With HSE06, we obtain for a Fe_i center in magnesium oxide (MgO) (q = +2, spin state 2S = 4) a Fe-O bond length (2 nearest O atoms) of 1.80 Å, a Fe–O stretching force constant for the 2 nearest O neighbors of 20.1 eV/Å², a distance from Fe to each of its 3rd to 4th closest O neighbors of 2.03 Å, a Fe–O bond-stretching force constant k (3rd–4th closest O atoms) of 7.0 eV/Å², a Fe-Mg bond length (2 nearest Mg atoms) of 2.19 Å and a Fe–Mg stretching force constant for the 2 nearest Mg neighbors of 11.6 eV/Å². With PBEsol, we obtain for a Fe_i center in indium gallium zinc oxide (ZnInGaO4) (R3m) (ordered structure, charge state +3, 5 unpaired electrons) a Fe-O bond length (3 nearest O atoms) of 1.96 Å, a Fe–O stretching force constant for the 3 nearest O neighbors of 5.6 eV/Å², a 4th shortest Fe–O interatomic distance of 2.24 Å, a k_stretch(Fe–O) for the 4th nearest O of -0.8 eV/Å², a 5th shortest Fe–O interatomic distance of 2.35 Å and a k_stretch(Fe–O) for the 5th nearest O of -1.2 eV/Å². Calculations on a Fe_i center in α-gallium oxide (R-3c) (q = +2, spin state 2S = 4) with PBEsol yield a Fe-O bond length (6 nearest O atoms) of 2.06 Å, a Fe–O stretching force constant for the 6 nearest O neighbors of 4.8 eV/Å², a Fe-Ga bond length (2 nearest Ga atoms) of 2.32 Å and a Fe–Ga stretching force constant for the 2 nearest Ga neighbors of 8.8 eV/Å².